Calculated properties

Ga2N (P63mc, #186) by HSE12 → volume 12.3 Å³ per atom
MgCsP (P4/nmm, #129) by SCAN+rVV10 → volume 28.4 Å³ per atom